DFT results

TbCoGa [Pnma] was studied in r²SCAN, where its cell volume per atom equals 18 Å3/atom.
trigonal BiMgPuO6 [#163] was studied in r²SCAN, where its cell volume per atom equals 14 Å3/atom.
monoclinic Y3Pd2Si4 [#12] was studied in r²SCAN, where its cell volume per atom equals 20 Å3/atom.
CoRh3Pt [Cmcm] was studied in r²SCAN, where its cell volume per atom equals 14 Å3/atom.